{"compound": "AuAgLi₂I₄", "space_group": "I4̄2m", "method": "r2SCAN+rVV10", "conduction-band density-of-states effective mass [m_0]": 0.27, "N_c at 300 K [per cm³]": 3.6e+18, "CB1–CB2 separation [eV]": 1.72, "hole effective mass m_p* [m_0]": 1.1, "DOS effective mass m*_DOS (holes) [m_0]": 1.9, "valence-band effective DOS at 300 K [per cm³]": 6.7e+19}
{"compound": "IrUSi", "space_group": "Pnma", "method": "DFT-r2SCAN", "largest spin magnetic moment in an atom-centered sphere [Bohr magnetons]": 1.89, "total energy of the lowest non-AM ordering minus that of the lowest AM ordering [meV per magnetic atom]": -79}
{"compound": "GaNi₃Zr₂", "space_group": "P6₃/mmc", "method": "DFT-r2SCAN", "mean Bader effective charge Q_B of Zr [e]": 1.40, "mean Bader effective charge Q_B of Ni [e]": -0.79, "mean Bader effective charge Q_B of Ga [e]": -0.44}
{"compound": "iron(III) bromide (FeBr₃)", "space_group": "R3̄", "method": "r2SCAN+U+rVV10", "elastic stiffness constant C15 [GPa]": -1.0}
{"compound": "CeI₂O₆F₂", "space_group": "Pna2₁", "method": "DFT-r2SCAN", "hole mass along the a-axis [m_0]": 2.4, "hole effective mass along c [m_0]": 7.8, "hole effective mass along [010] [m_0]": 21}
{"compound": "NiBO3", "space_group": "R-3c", "method": "r2SCAN+U", "mean Bader effective charge Q_B of Ni [e]": 1.52, "mean Bader effective charge Q_B of B [e]": 2.42, "mean Bader effective charge Q_B of O [e]": -1.31}
{"compound": "PbCs₂Cl₄", "space_group": "I4/mmm", "method": "DFT-r2SCAN", "E_g (r2SCAN, no SOC) [eV]": 2.91}
{"compound": "VCsHP₃O₁₀", "space_group": "C2/c", "method": "r2SCAN+U", "V/N [Å3/atom]": 14}